Computed values

At the r2SCAN level, the (011) surface of Y3Zn9Al2 (Immm) (ending in half a plane of Zn over Zn and YZnAl) shows a half the trace of the surface stress tensor (tensile positive) of -0.1 N/m.

At the HSE06 level, Te on Bi's site in CaAgBi (P63mc) shows a (+/0) donor level above the valence band of 0.13 eV and a donor ionization energy (+/0) of 0.00 eV.